Computed values

We ran r2SCAN+rVV10 on PtBaTe in #194 (for T = 300 K) (remark: metallic, and in good metals electrons carry most of the heat; the lattice part leaves out scattering by electrons, so may be too high) and found that its κ$_{ph}$ is 2.2 W/m-K, its isotopically pure κ$_{ph}$ is 2.2 W/m-K, its lattice thermal conductivity including grain-boundary scattering (100 nm grains) is 1.5 W/m-K, its thermal diffusivity α (lattice only) is 1.5 mm²/s, its heat capacity at constant volume (C$_v$) is 1.42 MJ/(m³ K) and its heat-capacity-weighted anharmonic linewidth (% of frequency) is 2.6.